{"formula": "Ti1.25Mn3.75Ge3", "sg": "P6_3/mcm", "case": "disordered solid solution", "xc": "r²SCAN", "site-averaged size of the atomic-sphere spin moment on manganese [μ_B]": 3.35, "site-averaged size of the atomic-sphere spin moment on titanium [μ_B]": 0.37, "site-averaged size of the atomic-sphere spin moment on germanium [μ_B]": 0.11}
{"formula": "Hf0.762W0.238Se2", "sg": "P-3m1", "case": "disordered solid solution", "xc": "r2SCAN+rVV10", "site-averaged size of the atomic-sphere spin moment on tungsten [μ_B]": 0.24}
{"formula": "Lu0.625Gd0.375TaO4", "sg": "P2/c", "case": "disordered solid solution", "xc": "r²SCAN", "site-averaged size of the atomic-sphere spin moment on gadolinium [μ_B]": 6.86}
{"formula": "Hg0.5Mn0.5Se", "sg": "F-43m", "case": "disordered solid solution", "xc": "r2SCAN+rVV10", "site-averaged size of the atomic-sphere spin moment on manganese [μ_B]": 4.24}
{"formula": "Co0.5Rh0.5Ga", "sg": "Pm-3m", "case": "disordered solid solution", "xc": "r²SCAN", "site-averaged size of the atomic-sphere spin moment on cobalt [μ_B]": 1.02, "site-averaged size of the atomic-sphere spin moment on rhodium [μ_B]": 0.07}
{"formula": "ZnVCrO4", "sg": "I4_1/a", "case": "disordered solid solution", "xc": "r2SCAN+U", "site-averaged size of the atomic-sphere spin moment on chromium [μ_B]": 2.42, "site-averaged size of the atomic-sphere spin moment on vanadium [μ_B]": 1.51}
{"formula": "Y0.933Ru0.067N", "sg": "Fm-3m", "case": "disordered solid solution", "xc": "r²SCAN", "site-averaged size of the atomic-sphere spin moment on ruthenium [μ_B]": 0.55}
{"formula": "La0.25Gd1.75O3", "sg": "Ia-3", "case": "disordered solid solution", "xc": "r²SCAN", "site-averaged size of the atomic-sphere spin moment on gadolinium [μ_B]": 6.85}